First-principles data

crystal; symmetry; system; functional; mean atomic volume [A^3/atom]
LiAg₂Pb; Fm3̄m; -; PET-MAD-S 1.6 (machine-learned potential); 19.6
CrTiCN; Cm; +2.4% strain applied along the [010] axis; LAK; 9.8